Calculated properties

Compound & Case & Method & Remark & Result \\
\hline
amorphous Al2O3 on amorphous SiO2 & O atom (bonded to 1 H at 1.05 Å and 2 Al at 1.77 to 1.81 Å; bonded to the added H; 0.6 Å into the amorphous Al2O3 from the interface) at an O vacancy with added H (charge +3; 0.6 Å into the amorphous Al2O3 from the interface) in a stack & HSE06 hybrid DFT & one small model of the interface; includes a wider rearrangement of the stack; atoms move off their sites; the passivant doesn't stay bonded at the defect & IAO atomic charge of oxygen in the electronic ground state -0.82 e \\
monolayer of ZrOI2 isostructural with NbOI2 & polar input structure, geometry optimized & r2SCAN meta-GGA & the same calculation in r2SCAN+rVV10 missed its lab check; it has no polar well & polar displacement of the metals along the metal-oxygen chain axis 0.000 Å \\
GaN (wurtzite), Lu content 33.3% of cation sites & (0001)-oriented film at +2% biaxial strain, single Ga32Lu16N48 special quasirandom structure & DFT (PBEsol) & the same calculation in r2SCAN+rVV10 missed its lab check & high-frequency dielectric constant perpendicular to the c axis 6.44; ε∞ parallel to c 6.63 \\
α-aluminum oxide & Te substituting for O, M_tot = 0 μ_B at q = +6, M_tot = 1 μ_B at q = +5 & DD-r²SCAN & it has rearranged away from the named sites; the same atoms are lower as another defect; an unsure charge correction & ΔQ (+6/+5) 4.84 amu^½ Å; largest shift in atomic position between the relaxed +6 and +5 charge states 0.36 Å \\
clean anatase TiO2(101) & Ga atom (bonded to 3 C, and to O of the surface) of intact adsorbed GaEt3, adsorbed at a surface density of 0.86 × 10¹⁴ per cm² & r²SCAN on r²SCAN+rVV10 geometries & - & ground-state Bader charge of Ga 1.31 e; final-state Bader charge of Ga, including the core-hole charge 1.58 e; core-hole-induced increase in the adsorbate's Bader electron count (overestimates CT) 0.18 \\
W(NH2)3Cl2 + NH3 → W(NH2)4Cl + HCl (gas-phase protonolysis) & - & ωB97X-D3(BJ) & - & entropy change from separated reactants to the transition state on the doublet potential energy surface at 298 K and 1 bar -146.7 J/(mol K); ZPE correction to the doublet barrier height measured from the isolated reactants -6.3 kJ mol⁻¹ \\
the reaction HCOOH* → HCOO* + H* on Ir(111) precovered with 1.9 (Cp) per nm² & 1.61 nm² cell & RPBE//rev-vdW-DF2 & the layer has a lower arrangement that the search missed; the reactant is unbound in this method, so this means little & ETS − EIS, with the adsorbed reactant as initial state 0.15 eV \\
rock salt AlN with Be on 25% of the cation sites and Ti on 25% of the cation sites & stress-free, one quasi-random Al24Be12Ti12N48 cell & HSE06 on r²SCAN+rVV10 geometries & not checked against measurements & valence band edge relative to the wurtzite VBM, with levels aligned at the anions 0.41 eV; ΔEc relative to wurtzite (anion-aligned) -0.52 eV \\
cubic zinc-blende AlN with 16.7% of the cations substituted by In and 16.7% by La & unstressed, disorder represented by a single Al32In8La8N48 quasirandom cell & HSE06 on r²SCAN+rVV10 geometries & this method missed its lab check & calculated E_gap (counting any defect levels) 2.8 eV \\
P at the Σ11 (332)[1-10] symmetric tilt grain boundary in fcc Cu & substituting for Cu, 3.34 solute atoms per nm² & PBEsol + Landauer transport & the same calculation in r2SCAN missed its lab check on pure metals' clean boundaries; may not be converged & solute contribution to the specific grain boundary resistance 0.174 fΩ m²; resistance–area product (RA) 0.356 fΩ m²; average reflection probability R 28.6 %; area-normalized Landauer conductance 0.8020 ×10¹⁵ S/m² \\
O_i point defect near the interface of a-La2O3 on a-SiO2 & 4.8 Å inward from interface 2 in amorphous SiO2, bonded to 1 O + 1 Si at q = 0 and to 2 Si at q = -2 & HISS & one site in one model; includes a wider rearrangement of the stack; the defect moves or rebonds away from this site; not converged with the cell's size; its depth differs with its charge; the same calculation in HSE06 missed its lab check & disproportionation energy U_eff for 2 D^q → D^(q+1) + D^(q−1), q = -1 -2.12 eV \\
free-standing (-111) slab of monoclinic (P21/c) Hf0.5Zr0.5O2 with 6 cation layers & Hf and Zr in alternate planes, with 2 H2O taken up on each face, doped with 2 Gd for Hf and 1 O vacancy per 44 Å² cell, dopants in the outermost cation layer at the face with the higher vacuum level before doping & r²SCAN on r²SCAN+rVV10 geometries & the same calculation in r2SCAN+rVV10 missed its lab check & segregation energy relative to the film center (negative if favorable) -0.934 eV per Gd \\